First-principles data

1. MgV2O4 (I41/amd), Bi substituting for V, 1 in 8: r²SCAN a-axis lattice constant 6.037 Å, lattice parameter c 8.579 Å, average bond length at the dopant site (6 nearest neighbors) 2.293 Å, ΔV/V (per-atom volumes) 6.185 %
2. Sr2Bi2O5 (Pnma), Ge_Bi (site 1 of 2), 1 out of 8: HSE a-axis lattice constant 14.47 Å, lattice constant b 6.147 Å, lattice parameter c 7.657 Å, average bond length at the dopant site (3 nearest neighbors) 1.775 Å, ΔV/V (per-atom volumes) -1.252 %